Simulation summary

r2SCAN+rVV10 predicts that C8H6Br4 (space group P-1) has a dNN(C–H) of 1.08 Å, a shortest C–C distance of 1.38 Å and a dNN(C–Br) of 1.89 Å.

DFT-r2SCAN gives Mg2FeIr5Si2 (space group P4/mbm) a dNN(Ir–Si) of 2.35 Å, a dNN(Fe–Ir) of 2.61 Å and a dNN(Mg–Si) of 2.65 Å.

r2SCAN+rVV10 predicts that Cs4ZnO3 (space group P21/c) has a dNN(Zn–O) of 1.89 Å and a dNN(Cs–O) of 2.86 Å.

DFT-r2SCAN predicts that LaAuZn11 (space group C2/m) has a shortest Zn–Zn distance of 2.56 Å, a dNN(Au–Zn) of 2.58 Å and a dNN(La–Zn) of 3.22 Å.

DFT-r2SCAN gives Fe5Ni6Ge (space group Immm) a dNN(Fe–Ni) of 2.44 Å, a dNN(Ni–Ge) of 2.47 Å and a shortest Fe–Fe distance of 2.50 Å.

DFT-r2SCAN predicts that TmNi4P2 (space group P4_2/mnm) has a dNN(Ni–P) of 2.28 Å and a dNN(Tm–P) of 2.77 Å.

DFT-r2SCAN predicts that Co2NiAl (space group I-4m2) has a dNN(Co–Al) of 2.46 Å, a shortest Co–Co distance of 2.46 Å and a dNN(Co–Ni) of 2.46 Å.

r2SCAN+U gives PuVO5 (space group C2/c) a dNN(V–O) of 1.71 Å and a dNN(Pu–O) of 2.05 Å.

DFT-r2SCAN gives Pd5ZnAl4 (space group P4/mmm) a dNN(Pd–Al) of 2.60 Å and a dNN(Pd–Zn) of 2.66 Å.

DFT-r2SCAN gives Ba3InZr2O9 (space group P-3m1) a dNN(Zr–O) of 2.07 Å, a dNN(In–O) of 2.15 Å and a dNN(Ba–O) of 2.97 Å.

r2SCAN+U predicts that AgScCr2O7 (space group C2) has a dNN(Cr–O) of 1.66 Å, a dNN(Sc–O) of 2.09 Å and a dNN(Ag–O) of 2.30 Å.

DFT-r2SCAN predicts that Mg2GaGe (space group Amm2) has a dNN(Ga–Ge) of 2.54 Å, a dNN(Mg–Ga) of 2.70 Å and a dNN(Mg–Ge) of 2.71 Å.